Calculated properties

Co in P63/mmc, (0001) cleavage through a layer of substitutional Te on Co sites, Te coverage 4.78 atoms nm⁻² or 1 per 4 primitive 1×1 cells, no net cell charge, cleavage through a 1.98 Å interlayer gap
functional: r2SCAN+rVV10 on rescaled PBEsol geometries
remark: the same calculation in PBEsol missed its lab check
change in the relaxed work of separation per Te atom (its segregation energy from the crystal to the new surface, negative if it embrittles): -3.27 eV
relative change in the relaxed work of separation (from the pure crystal's): -49.0 %